First-principles data

* TiSb3S8 [R-3m], at 600 K: r2SCAN+rVV10 median phonon group velocity (heat-carrying modes, κ_max direction) 2.6 km/s, median relaxation time of heat-carrying phonons along the highest-κ direction 10 ps
* MnAsSe4 [C2/m], at 300 K: r2SCAN+rVV10 median phonon group velocity (heat-carrying modes, κ_max direction) 2.1 km/s, median relaxation time of heat-carrying phonons along the highest-κ direction 16 ps
* TeSe5 [C2], at 600 K: r2SCAN+rVV10 median phonon group velocity (heat-carrying modes, κ_max direction) 1.5 km/s, median relaxation time of heat-carrying phonons along the highest-κ direction 3.9 ps
* MgAsS3 [C2/m], at 300 K: r2SCAN+rVV10 median group velocity of heat-carrying phonons along the direction of lowest thermal conductivity 1.8 km/s, κ-weighted median phonon lifetime for transport along the least conductive direction 52 ps
* YPS [Pnma], at 600 K: r²SCAN median phonon group velocity (heat-carrying modes, κ_max direction) 2.2 km/s, median relaxation time of heat-carrying phonons along the highest-κ direction 3.2 ps
* Mg2Pd3O8 [C2/m], at 300 K: r²SCAN median group velocity of heat-carrying phonons along the direction of lowest thermal conductivity 2.4 km/s, κ-weighted median phonon lifetime for transport along the least conductive direction 44 ps
* CuRuTeO6 [C2/c], at 300 K: r²SCAN median phonon group velocity (heat-carrying modes, κ_max direction) 2.5 km/s, median relaxation time of heat-carrying phonons along the highest-κ direction 8.5 ps
* Ca3Mg2Cu2Sb4 [P-3m1], at 300 K: r2SCAN+rVV10 median group velocity of heat-carrying phonons along the direction of lowest thermal conductivity 1.7 km/s, κ-weighted median phonon lifetime for transport along the least conductive direction 14 ps
* YbI2 [P-3m1], at 300 K: r2SCAN+rVV10 median group velocity of heat-carrying phonons along the direction of lowest thermal conductivity 0.71 km/s, κ-weighted median phonon lifetime for transport along the least conductive direction 34 ps
* Mo2TeSeS2 [P3m1], at 600 K: r2SCAN+rVV10 median phonon group velocity (heat-carrying modes, κ_max direction) 2.6 km/s, median relaxation time of heat-carrying phonons along the highest-κ direction 14 ps
* Bi4SnTe7 [P-3m1], at 300 K: r2SCAN+rVV10 median phonon group velocity (heat-carrying modes, κ_max direction) 0.96 km/s, median relaxation time of heat-carrying phonons along the highest-κ direction 15 ps
* RbEuO2 [R-3m], at 300 K: r²SCAN median group velocity of heat-carrying phonons along the direction of lowest thermal conductivity 1.6 km/s, κ-weighted median phonon lifetime for transport along the least conductive direction 12 ps
* MnCr2Se6 [C2/m], at 300 K: r2SCAN+rVV10 median phonon group velocity (heat-carrying modes, κ_max direction) 1.8 km/s, median relaxation time of heat-carrying phonons along the highest-κ direction 18 ps
* Sm2(CN2)3 [C2/m], at 300 K: r²SCAN median phonon group velocity (heat-carrying modes, κ_max direction) 2.7 km/s, median relaxation time of heat-carrying phonons along the highest-κ direction 10 ps
* DySBr [Pmmn], at 300 K: r2SCAN+rVV10 median phonon group velocity (heat-carrying modes, κ_max direction) 1.4 km/s, median relaxation time of heat-carrying phonons along the highest-κ direction 12 ps
* SrAg(SeO3)2 [C2/c], at 600 K: r²SCAN median phonon group velocity (heat-carrying modes, κ_max direction) 1.6 km/s, median relaxation time of heat-carrying phonons along the highest-κ direction 2.1 ps
* A7 P [R-3m], at 300 K: r2SCAN+rVV10 median group velocity of heat-carrying phonons along the direction of lowest thermal conductivity 2.3 km/s, κ-weighted median phonon lifetime for transport along the least conductive direction 9.7 ps
* Nb2Te3 [C2/m], at 300 K: r2SCAN+rVV10 median phonon group velocity (heat-carrying modes, κ_max direction) 1.6 km/s, median relaxation time of heat-carrying phonons along the highest-κ direction 7.9 ps
* AgPd2(PO4)2 [Fddd], at 300 K: r²SCAN median group velocity of heat-carrying phonons along the direction of lowest thermal conductivity 2.2 km/s, κ-weighted median phonon lifetime for transport along the least conductive direction 19 ps
* Ba2NbWN5 [Cmc21], at 300 K: r²SCAN median phonon group velocity (heat-carrying modes, κ_max direction) 1.8 km/s, median relaxation time of heat-carrying phonons along the highest-κ direction 5.6 ps
* 2H-MoSe2 [P63/mmc], at 300 K: r2SCAN+rVV10 median group velocity of heat-carrying phonons along the direction of lowest thermal conductivity 1.3 km/s, κ-weighted median phonon lifetime for transport along the least conductive direction 94 ps
* BaPt2S4 [P21/m], at 300 K: r²SCAN median group velocity of heat-carrying phonons along the direction of lowest thermal conductivity 1.3 km/s, κ-weighted median phonon lifetime for transport along the least conductive direction 28 ps
* GaTeCl [Pnnm], at 600 K: r2SCAN+rVV10 median phonon group velocity (heat-carrying modes, κ_max direction) 1.5 km/s, median relaxation time of heat-carrying phonons along the highest-κ direction 4.3 ps
* GaCrSe3 [Cmc21], at 300 K: r2SCAN+rVV10 median group velocity of heat-carrying phonons along the direction of lowest thermal conductivity 1.3 km/s, κ-weighted median phonon lifetime for transport along the least conductive direction 120 ps